Task: estimate the r²SCANh result for YMoO3 (Pnma).
Answer: largest site-resolved magnetic moment 1.56 μ_B, saturation magnetic polarisation Js 0.00 T and energy of the lowest non-ferromagnetic order relative to the ferromagnetic state -125 meV per magnetic atom

Q: What does r²SCAN+U give for Co2Si(P2O7)2 (C2/c)?
A: The largest site-resolved magnetic moment is 2.60 μ_B, the saturation magnetic polarisation Js is 0.00 T and the energy of the lowest non-ferromagnetic order relative to the ferromagnetic state is -1 meV per magnetic atom.

Task: estimate the r2SCAN result for HoNbGe (P4/nmm) (remark: 4f moments left out).
Answer: largest site-resolved magnetic moment 0.20 μ_B, saturation magnetic polarisation Js 0.13 T and abs(P(EF)) 32 %

Q: What does r2SCAN give for Bi12Ta3ReO28 (P1)?
A: The largest site-resolved magnetic moment is 0.79 μ_B, the saturation magnetic polarisation Js is 0.00 T and the energy of the lowest non-ferromagnetic order relative to the ferromagnetic state is -4 meV per magnetic atom.

Q: What does r2SCAN give for Cu16Ga15WSe24S8 (P1) (remark: the magnetic order is undecided)?
A: The largest site-resolved magnetic moment is 0.49 μ_B, the saturation magnetic polarisation Js is 0.01 T and the energy of the lowest non-ferromagnetic order relative to the ferromagnetic state is 0.0 meV per magnetic atom.

Task: estimate the r²SCAN+rVV10 result for Cs8K8Pb15TcCl48 (P1) (remark: the magnetic order is undecided).
Answer: largest site-resolved magnetic moment 3.77 μ_B, saturation magnetic polarisation Js 0.02 T and energy of the lowest non-ferromagnetic order relative to the ferromagnetic state 0.0 meV per magnetic atom

Experimentally, CoO (NaCl type, Fm-3m) has an ordered moment of 3.8 μB (for Co, extrapolated to 0 K).
Q: What does r2SCAN give for zinc-blende CoO (F-43m)?
A: The largest site-resolved magnetic moment is 2.29 μ_B, the saturation magnetic polarisation Js is 0.00 T and the energy of the lowest non-ferromagnetic order relative to the ferromagnetic state is -145.7 meV per magnetic atom.

Q: What does r2SCAN give for Lu2MnCo2 (Immm)?
A: The largest site-resolved magnetic moment is 3.55 μ_B, the saturation magnetic polarisation Js is 0.00 T, the abs(P(EF)) is 0.00 % and the energy of the lowest non-ferromagnetic order relative to the ferromagnetic state is -23 meV per magnetic atom.

Q: What does r2SCAN give for Eu3SnO (Pm-3m)?
A: The largest site-resolved magnetic moment is 6.68 μ_B, the saturation magnetic polarisation Js is 1.95 T, the abs(P(EF)) is 97 % and the energy of the lowest non-ferromagnetic order relative to the ferromagnetic state is 27 meV per magnetic atom.

Task: estimate the r2SCAN result for NaCo4O8 (R-3m) (remark: the magnetic order is undecided).
Answer: largest site-resolved magnetic moment 0.82 μ_B, saturation magnetic polarisation Js 0.00 T and energy of the lowest non-ferromagnetic order relative to the ferromagnetic state -14 meV per magnetic atom

Task: estimate the r²SCAN+rVV10 result for FeNb4Se8 (P63/mmc) (remark: the magnetic order is undecided).
Answer: largest site-resolved magnetic moment 3.18 μ_B, saturation magnetic polarisation Js 0.00 T, abs(P(EF)) 0.00 % and energy of the lowest non-ferromagnetic order relative to the ferromagnetic state -2 meV per magnetic atom

Task: estimate the r2SCAN result for Ti6AuSn (Pm-3).
Answer: largest site-resolved magnetic moment 0.38 μ_B, saturation magnetic polarisation Js 0.00 T, abs(P(EF)) 0.00 % and energy of the lowest non-ferromagnetic order relative to the ferromagnetic state -6 meV per magnetic atom